wurtzite aluminium nitride, Hf(Al) center, net spin 0 μB at charge +1 and 1 μB at charge 0
functional: r2SCAN meta-GGA
remark: such energies were too low in their lab check
vertical optical transition energy for electron ionization at q = 0: 1.64 eV
vertical emission energy for radiative capture of a hole by the defect in charge state 0: 3.26 eV

missing O atom with N added, near the boundary of amorphous Al2O3 on amorphous InGaZn4O7, 1.0 Å into the amorphous InGaZn4O7 from interface 1
functional: HSE06 hybrid DFT
remark: one site in one model; a metastable level; a nearby site is lower; a lower state of another sort isn't counted; includes a wider rearrangement of the stack; an unsure charge correction; this method missed its lab check
trap energy E_T − E_V for the +5/+4 transition, with respect to the a-InGaZn4O7 valence band: 1.20 eV

hydroxyl-terminated wurtzite ZnO(0001) with bridging OH at a surface density of 5.6 nm⁻², surface Zn atom (bonded to 4 O; 1.3 Å below the adsorbate-free surface's top heavy atom) beside the adsorbed product of the step O-Sn(OMe)3* + H2O → O-Sn(OH)(OMe)2* + MeOH (earlier: Sn(OMe)4 monomer binds at O-H and loses OMe as MeOH), coverage 0.92 per nm²
functional: PBEsol ΔSCF on r2SCAN+rVV10 geometries
remark: its lab check passed, but had no case like this; the slab has an unscreened polarization field; the slab's own field lowers the top's lines by roughly 0.2 eV against the substrate's; its calibration, in a metal, may not carry over; the product may have lower forms
Zn 2p3/2 BE (vs. E_vac of the adsorbate-free surface, one-point calibration to experiment): 1024.67 eV

bare Ge(001)-2×1, band of the Ge-H stretch of GeH bonded to three Ge (one mode per cell) at the reacting site after the step SiH3CH3(g) → SiH2CH3* + H* (at the two atoms of one dimer (bare Ge and bare Ge)), 2.6 nm² cell
functional: r2SCAN+rVV10
remark: not checked against measurements; the product may have lower forms
IR intensity per cell with the field normal to the surface: 22 km/mol

low-cristobalite SiO2(101) carrying 4.9 single silanol (≡Si–OH) sites per nm², etch step (*O)2(*S)SiF + H(g) → (*O)2SiHF + *S• (H• breaking the Si-S back bond, from the Si side; S in place of one of the site's O neighbours), 1.63 nm² cell
functional: HSE06-D3(BJ)//r2SCAN+rVV10 with a ωB97M-V cluster correction
remark: r2SCAN+rVV10 missed its lab check on barriers; a lower path may exist; semilocal DFT tends to lower or remove radicals' barriers
reaction barrier measured from the adsorbed initial state: 0.49 eV
E_TS (relative to separated reactants): 0.51 eV
ΔE‡_rev: 0.17 eV
overall energy barrier (largest rise from any state to a later one): 0.51 eV

Si(100)-(2×1), with one H on each dimer atom, gain peak (mostly the antisymmetric C-H stretch of CH3 bonded to Si) in the infrared difference spectrum (after less before, reacting groups only, field normal to the surface, 20 cm-1 line width) of the step Si-H* + SiMe3(NMe2) → Si-SiMe3* + HNMe2, 1.2 nm² cell
functional: r2SCAN+rVV10
remark: not checked against measurements; the product may have lower forms
height-matched single-line IR intensity gained per simulation cell: 15 km/mol

Ga-Gd co-doped h-BN-like AlN (16.7% Ga, 16.7% Gd of cation sites), constrained to be planar, stress-free, one quasi-random Al32Ga8Gd8N48 cell
functional: HSE06 on r2SCAN+rVV10 geometries
remark: not checked against measurements
total energy difference with respect to the wurtzite phase: 288.4 meV per formula unit

cluster of 2 iridium atoms on bare NiSi(010), Pnma setting with b the shortest axis, lowest form found, including any reaction with the surface
functional: r2SCAN+rVV10
remark: this method missed its lab check; may include a change of the surface itself; it reacts with the surface, and a lower structure may well be missing; the thin slab distorts; the surface is metastable, as it has a lower form
average adatom–adatom binding energy per atom of the cluster, isolated-adatom reference (positive = attractive): -0.10 eV
E/atom above the bulk metal: -0.72 eV

fluorinated monoclinic HfO2(-111) surface (18.3 F/nm²), C atom (bonded to 4 C) of intact adsorbed dicobalt hexacarbonyl tert-butylacetylene, coverage 0.76 per nm²
functional: r2SCAN on r2SCAN+rVV10 geometries
remark: the surface is metastable, as it has a lower form; a bond of the surface opens
ground-state Bader charge of C: 0.15 e

Re/o-Hf0.5Zr0.5O2/Re stack in short circuit ((001)-oriented Pca2_1 film, (0001)-oriented metal), 8 cation planes thick, ordered alloy, hcp Re strained to fit the film, abrupt single-domain model, polarization counted from cubic fluorite
functional: r2SCAN+rVV10
remark: the same calculation in HSE06 missed its lab check; the electrode is strained by up to 5.5%
n-type Schottky barrier with polarisation pointing away from the interface: 1.55 eV
n-type Schottky barrier with polarisation pointing towards the interface: 2.47 eV
Schottky barrier for holes Φ_Bp (P away from the contact): 3.09 eV
p-type Schottky barrier with polarisation pointing towards the interface: 2.17 eV

amorphous In-Ga-Zn-O (In:Ga:Zn = 4:2:3), O atom (bonded to 3 In and 1 Zn; 3.17 Å from the defect) at an O vacancy holding one H (charge -1; as H on metal; the missing O was bonded to 1 In, 1 Ga and 2 Zn; nearest metals Ga at 1.7 Å, Zn at 1.9 Å, Zn at 1.9 Å, In at 2.6 Å and Ga at 3.2 Å)
functional: r2SCAN meta-GGA
remark: not checked against measurements; a learned potential made the glass; metals trap two of the electrons, and in HSE06 such forms are almost never as stable as charge +1; without the cell's charged background, about 0.2 eV higher per unit of positive charge; with the core hole its sign may differ
initial-state O 1s binding energy relative to the average for oxygen in the defect-free film: 0.07 eV
O 1s binding energy shift without final-state effects, relative to the same atom in the absence of the defect: -0.08 eV

Al(N(CH3)2)2(acac) adsorbed on Al-terminated NiAl(100), acac: acetylacetonate
functional: rev-vdW-DF2
shortest aluminum-aluminum bond from adsorbate to surface: 2.95 angstrom
nearest-neighbour C_ads–Al_surf distance: 2.14 angstrom
nearest-neighbour O_ads–Al_surf distance: 1.81 angstrom
nearest-neighbour N_ads–Al_surf distance: 1.99 angstrom
d_max(C-C) within the adsorbate: 1.52 angstrom
longest Al-O bond length in the adsorbate: 1.96 angstrom